Calculated properties

- MnP-type nickel monosilicide (Pnma, No. 62), W_Ni defect: RPBE (remark: not checked against measurements) trace of the relaxation volume tensor 9.2 Å3, dE_f/dε for biaxial strain in the (001) plane, tension positive -45 meV/%, dE_f/dε (uniaxial stress ∥ [100], tensile ε > 0) -67 meV/%
- diamond cubic silicon, Bi_Si defect, in its lowest form at each charge: HSE V_rel (q = 0) 13.3 Å3, rate of change of formation energy with (001) in-plane biaxial tensile strain at charge 0 -102 meV/%, formation energy change per unit tensile strain under [110] uniaxial stress, defect charge 0 -48 meV/%
- bixbyite In2O3 (Ia-3), interstitial Na, in the lowest form on its migration path: r²SCAN (remark: a rival form or path lies close; not checked against measurements) relaxation volume for q = +1, E_F at the VBM 8.0 Å3, relaxation volume (charge state +1, electron reservoir at the CBM) 13.4 Å3
- w-aluminum nitride, Ge_Al–B_Al pair, in its lowest form at each charge: HSE (remark: not checked against measurements) relaxation volume for q = +1, E_F at the VBM -9.8 Å3, relaxation volume (charge state +1, electron reservoir at the CBM) -2.8 Å3, linear strain dependence of the formation energy under in-plane biaxial tension on (001), defect charge +1, Fermi level pinned at the valence band edge 304 meV/%, dE_f/dε for uniaxial stress ∥ [100] (ε > 0 in tension, q = +1, E_F = E_VBM, min. over orientations) 104 meV/%, max ∂E_form/∂ε for [100] uniaxial stress, tension positive, maximum taken over orientations, charge state q = +1, ε_F = VBM 115 meV/%
- sinoite (disilicon dinitride oxide), Li_i defect, in the lowest form on its migration path: r²SCAN (remark: not checked against measurements) relaxation volume for q = +1, E_F at the VBM -7.6 Å3, relaxation volume (charge state +1, electron reservoir at the CBM) 3.1 Å3
- rock-salt TiC (Fm-3m), interstitial He, in the lowest form on its migration path: r²SCAN (remark: not checked against measurements) trace of the relaxation volume tensor 6.1 Å3
- CuAl2 (I4/mcm), H migration by the interstitial mechanism, at the highest saddle for diffusion in three dimensions, H next to 4 Al and 1 Cu: r²SCAN (remark: rough, from a coarse k-mesh) trace of the relaxation volume tensor 3.2 Å3
- rock-salt titanium nitride (Fm-3m, No. 225), Zn_Ti defect: r²SCAN (remark: not checked against measurements) trace of the relaxation volume tensor 0.8 Å3, dE_f/dε for biaxial strain in the (001) plane, tension positive -23 meV/%, dE_f/dε (uniaxial stress ∥ [100], tensile ε > 0) -9 meV/%
- FeSi-type cobalt monosilicide, P_Co defect: GGA-PBEsol (remark: not checked against measurements) trace of the relaxation volume tensor 7.4 Å3, min. slope of formation energy vs. (001) in-plane biaxial tensile strain across orientational variants of the defect -213 meV/%, largest (most positive or least negative) strain derivative of the formation energy among defect orientations, (001) biaxial tension -82 meV/%, strain derivative of the defect formation energy for uniaxial stress along [100] (tensile strain positive), minimum over defect orientations -88 meV/%, dE_f/dε for uniaxial stress ∥ [100] (ε > 0 in tension, max. over orientations) 6 meV/%
- α-Al2O3 (R-3c), interstitial O next to interstitial O, in its lowest form at each charge: DD-r2SCAN (remark: not checked against measurements) relaxation volume for q = +1, E_F at the VBM 19.7 Å3, relaxation volume (charge state +1, electron reservoir at the CBM) 27.7 Å3
- monoclinic IGZO (InGaZnO4) (P2/m, No. 10), V_Ga–W_In pair, with its cations ordered, in its lowest form at each charge: HSEsol (remark: not checked against measurements) relaxation volume for q = +1, E_F at the VBM 1.9 Å3, relaxation volume (charge state +1, electron reservoir at the CBM) 5.5 Å3
- cubic scandia, Na_i defect, in the lowest form on its migration path: GGA-PBEsol (remark: not checked against measurements) relaxation volume for q = +1, E_F at the VBM 7.5 Å3, relaxation volume (charge state +1, electron reservoir at the CBM) 8.5 Å3
- BN (F-43m), C on B's site, in its lowest form at each charge: DD-r2SCAN (remark: not checked against measurements) relaxation volume for q = -1, E_F at the VBM 3.5 Å3, relaxation volume (charge state -1, electron reservoir at the CBM) 2.9 Å3, lower bound over defect orientations of the formation energy change per unit tensile biaxial strain in the (001) plane, charge -1, Fermi level at VBM -173 meV/%, largest (most positive) strain derivative of the formation energy among defect orientations, (001) biaxial tension, charge state -1, Fermi level at the valence band maximum -79 meV/%, dE_f/dε for uniaxial stress ∥ [110] (ε > 0 in tension, q = -1, E_F = E_VBM, min. over orientations) -135 meV/%, max ∂E_form/∂ε for [110] uniaxial stress, tension positive, maximum taken over orientations, charge state q = -1, ε_F = VBM 34 meV/%
- bixbyite yttria, H_i–Al_Y pair, in its lowest form at each charge: r²SCAN (remark: not checked against measurements) relaxation volume for q = +2, E_F at the VBM -5.5 Å3, relaxation volume (charge state +2, electron reservoir at the CBM) 3.2 Å3
- monoclinic HZO (HfZrO4) (Pc, No. 7), Au_Hf defect, an ordered alloy, in its lowest form at each charge: r²SCAN (remark: not checked against measurements) relaxation volume for q = -1, E_F at the VBM 1.1 Å3, relaxation volume (charge state -1, electron reservoir at the CBM) -1.0 Å3, linear strain dependence of the formation energy under in-plane biaxial tension on (001), defect charge -1, Fermi level pinned at the valence band edge 58 meV/%, strain derivative of the defect formation energy under uniaxial tension along [100], charge state -1, Fermi level at the VBM 0 meV/%
- orthorhombic molybdenum mononitride (MoN) (Pnma, No. 62), H_i defect, most stable site, H next to 3 Mo and 4 N: r²SCAN (remark: rough, from a coarse k-mesh) trace of the relaxation volume tensor 2.8 Å3
- alpha-quartz SiO2 (P3221), interstitial Cu, in its lowest form at each charge: HSE (remark: a doubtful state; not checked against measurements) relaxation volume for q = -1, E_F at the VBM 41.0 Å3, relaxation volume (charge state -1, electron reservoir at the CBM) 24.1 Å3, linear strain dependence of the formation energy under in-plane biaxial tension on (001), defect charge -1, Fermi level pinned at the valence band edge -228 meV/%, dE_f/dε for uniaxial stress ∥ [100] (ε > 0 in tension, q = -1, E_F = E_VBM, min. over orientations) -113 meV/%, max ∂E_form/∂ε for [100] uniaxial stress, tension positive, maximum taken over orientations, charge state q = -1, ε_F = VBM -107 meV/%
- cubic molybdenum (Mo) (Im-3m, No. 229), Ar_i diffusion, at the highest saddle for diffusion in three dimensions, Ar next to 5 Mo: r²SCAN (remark: rough, from a coarse k-mesh) trace of the relaxation volume tensor 21.5 Å3
- wurtzite GaN (P63mc), interstitial N next to interstitial N, in its lowest form at each charge: r²SCAN (remark: not checked against measurements) relaxation volume for q = +2, E_F at the VBM 21.4 Å3, relaxation volume (charge state +2, electron reservoir at the CBM) 32.9 Å3, linear strain dependence of the formation energy under in-plane biaxial tension on (001), defect charge +2, Fermi level pinned at the valence band edge -635 meV/%, dE_f/dε for uniaxial stress ∥ [100] (ε > 0 in tension, q = +2, E_F = E_VBM, min. over orientations) -282 meV/%, max ∂E_form/∂ε for [100] uniaxial stress, tension positive, maximum taken over orientations, charge state q = +2, ε_F = VBM -80 meV/%
- monoclinic gallium(III) oxide, H_i–C_O pair, in its lowest form at each charge: DD-r2SCAN (remark: not checked against measurements) relaxation volume for q = +3, E_F at the VBM 7.9 Å3, relaxation volume (charge state +3, electron reservoir at the CBM) 29.5 Å3, linear strain dependence of the formation energy under in-plane biaxial tension on (001), defect charge +3, Fermi level pinned at the valence band edge 22 meV/%, strain derivative of the defect formation energy under uniaxial tension along [100], charge state +3, Fermi level at the VBM 112 meV/%
- orthorhombic hafnium monosilicide (HfSi) (Pnma, No. 62), O_i defect: r²SCAN ΔV_rel, 192-site supercell 10.8 Å3, separation between the defect atom and its nearest Si neighbour 1.71 Å, Bader net charge of the oxygen atom forming the defect -1.61 e
- zinc-blende ZnS (F-43m), Na on Zn's site, in its lowest form at each charge: DD-r2SCAN (remark: not checked against measurements) relaxation volume for q = -1, E_F at the VBM 11.2 Å3, relaxation volume (charge state -1, electron reservoir at the CBM) 1.3 Å3, linear strain dependence of the formation energy under in-plane biaxial tension on (001), defect charge -1, Fermi level pinned at the valence band edge -45 meV/%, strain derivative of the defect formation energy under uniaxial tension along [110], charge state -1, Fermi level at the VBM -23 meV/%
- A-lanthana, H_i–N_O pair, in its lowest form at each charge: r²SCAN (remark: not checked against measurements) V_rel (q = 0) 5.8 Å3, rate of change of formation energy with (001) in-plane biaxial tensile strain at charge 0 -60 meV/%, formation energy change per unit tensile strain under [100] uniaxial stress, defect charge 0 -11 meV/%
- tetragonal ditantalum silicide (Ta2Si) (I4/mcm, No. 140), substitutional O (O_Si) in the off-centre configuration: r²SCAN ΔV_rel, 192-site supercell -1.1 Å3, separation between the defect atom and its nearest Ta neighbour 2.00 Å, off-center displacement of the O defect atom 1.05 Å, Bader net charge of the oxygen atom forming the defect -1.32 e